r2SCAN gives Cd2SnSiO6 (space group #146) an electron effective mass of 0.25 electron masses.

PBE predicts that W4SSe7 (space group P3m1) (+2.4% biaxial strain in the (0001) plane, other dimensions held) has an electron effective mass of 0.45 electron masses.